crystal; space group; case; method; remark; energy per atom referenced to the P1-ordered phase with 50% unlike pairs [meV/atom]
Al3AgCu3; P1, no. 1; P1 ordering, 42% unlike pairs; LDA; doubtful: it includes the strain energy of another functional's geometry; 3.116